non-crystalline In–Ga–Zn oxide with [In]:[Ga]:[Zn] = 3:1:1, Ga atom (with a share of the trapped electrons; neighbours O at 1.90, 1.99, 2.02 and 2.04 Å; nearest metal In at 2.85 Å; 1.82 Å from the defect) at an O vacancy (charge 0; the missing O was bonded to 1 In and 2 Ga; nearest metals In at 1.4 Å, Ga at 1.8 Å, Ga at 2.3 Å, In at 3.5 Å and In at 3.5 Å) by r2SCAN (remark: such values missed their lab check; a learned potential made the glass; it may ionize in a larger cell) => ⁷¹Ga NMR quadrupolar coupling parameter C_Q 14.7 MHz, ηQ 0.67
amorphous Ga-Zn-O with Ga:Zn = 1:5, Ga atom (bonded to 4 O; 3.69 Å from the defect) at an O vacancy (charge 0; the missing O was bonded to 4 Zn; nearest metals Zn at 1.5 Å, Zn at 1.8 Å, Zn at 1.9 Å, Zn at 2.5 Å and Zn at 3.3 Å) by LAK on r²SCAN geometries (remark: such values missed their lab check; a learned potential made the glass) => ⁷¹Ga NMR quadrupolar coupling parameter C_Q 12.5 MHz
amorphous Ga-Zn oxide (Ga:Zn = 2:1), Ga atom (bonded to 4 O at 1.80 to 1.85 Å), defect-free, quenched sample 3 by r²SCAN with semicore states (remark: such values missed their lab check; a learned potential made the glass) => ⁷¹Ga NMR quadrupolar coupling parameter C_Q 11.5 MHz
amorphous Ga-Zn-O with Ga:Zn = 5:1, Ga atom (bonded to 5 O at 1.88 to 2.04 Å), defect-free, quenched sample 5 by LAK on r²SCAN geometries (remark: such values missed their lab check; a learned potential made the glass) => ⁷¹Ga NMR quadrupolar coupling parameter C_Q 14.0 MHz
amorphous In-Ga-O with In:Ga = 1:2, Ga atom (bonded to 4 O; 3.70 Å from the defect) at an O vacancy holding one H (charge -1; as H on metal; the missing O was bonded to 3 Ga; nearest metals Ga at 1.9 Å, Ga at 2.1 Å, Ga at 2.4 Å, Ga at 2.7 Å and Ga at 3.4 Å) by LAK on r²SCAN geometries (remark: such values missed their lab check; a learned potential made the glass; it may ionize in a larger cell; metals trap two of the electrons, and in HSE06 such forms are almost never as stable as charge +1) => ⁷¹Ga NMR quadrupolar coupling parameter C_Q -11.3 MHz
non-crystalline In–Ga–Zn oxide with [In]:[Ga]:[Zn] = 1:4:1, Ga atom (bonded to 4 O; 2.84 Å from the defect) at interstitial H (charge -1; as a hydroxyl; nearest metals Ga at 2.4 Å, Ga at 2.6 Å, Zn at 2.7 Å, Ga at 2.8 Å and In at 3.0 Å) by r2SCAN (remark: such values missed their lab check; a learned potential made the glass; it may ionize in a larger cell; metals trap two of the electrons, and in HSE06 such forms are almost never as stable as charge +1) => ⁷¹Ga NMR quadrupolar coupling parameter C_Q -7.4 MHz, ηQ 0.71
amorphous In-Ga-Zn oxide (In:Ga:Zn = 2:3:1), Ga atom (bonded to 5 O; 3.75 Å from the defect) at an O vacancy (charge 0; the missing O was bonded to 2 In, 1 Ga and 1 Zn; nearest metals Zn at 1.4 Å, In at 1.8 Å, In at 2.3 Å, Ga at 2.7 Å and Ga at 3.8 Å) by r2SCAN (remark: such values missed their lab check; a learned potential made the glass) => ⁷¹Ga NMR quadrupolar coupling parameter C_Q -12.3 MHz, ηQ 0.52
amorphous InGaZnO₄ generated with a cooling rate of 3 K/ps, Ga atom (bonded to 4 O; 3.31 Å from the defect) at an O vacancy (charge +2; the missing O was bonded to 2 In and 1 Ga; nearest metals In at 2.0 Å, Ga at 2.1 Å, Ga at 2.5 Å, In at 2.7 Å and Ga at 3.3 Å) by HSE06 on r²SCAN geometries (remark: such values missed their lab check; a learned potential made the glass) => ⁷¹Ga NMR quadrupolar coupling parameter C_Q 12.4 MHz